Simulation summary

An O atom (bonded to 3 Ga at 1.82 to 2.01 Å) in amorphous Ga2O3 (defect-free, melt-quenched sample 7) was studied in LAK on r2SCAN geometries (remark: such values missed their lab check; a learned potential made the glass), where its ¹⁷O quadrupolar coupling constant C_Q equals 5.93 MHz. Within HISS, a defect pair of an O-site vacancy and Lu on the Hf site (V_O–Lu_Hf) in monoclinic hafnium dioxide (space group #14) (O site type: 3 × Hf at mean 2.08 Å, spin polarization 0 μB at q = +1 and 1 μB at q = 0, metastable minimum used for q = 0) (remark: the host also self-traps holes; such barriers missed their lab check, and real ones can be far lower) is found to have a classical hole capture barrier at charge 0 from the configuration coordinate diagram of 2.35 eV and a non-radiative hole-capture barrier by Marcus theory, starting from charge state 0 of 1.80 eV. A surface Co atom (bonded to 9 Co, and to C and O of the adsorbate; 0.1 Å above the adsorbate-free surface's top heavy atom) beside intact adsorbed butanal on pristine Co(0001) (adsorbate coverage of 1.19 per nm²) was studied in PBEsol ΔSCF on r2SCAN+rVV10 geometries (remark: its lab check passed, but had no case like this; its calibration, in a metal, may not carry over; about the mean of a spin-split line), where its EB(Co 2p3/2) (EF = 0, calibrated to one experimental line) equals 778.33 eV. Within rev-vdW-DF2, Al(N(CH3)2)2(Cp)(a) → Al(N(CH3)2)2(a) + Cp(a) on aluminum-terminated Ni2Al3(10-11) (remark: this method puts whole depositions too far uphill; an adsorbate's ring lies on the surface, and has nearly left its metal) is found to have a ΔE_rxn (species adsorbed separately) of -0.34 eV.